At the PBEsol on rescaled r2SCAN geometries level, C bound to the Mo vacancy in trimolybdenum silicide [No. 223] (remark: not checked against measurements) shows a log₁₀ c_v for 50% C trapping at 100 °C (c_v in vacancies per host atom) of -34.1, a log₁₀ c_v for 50% C trapping at 400 °C (c_v in vacancies per host atom) of -19.2 and a log₁₀ c_v for 50% C trapping at 800 °C (c_v in vacancies per host atom) of -12.4.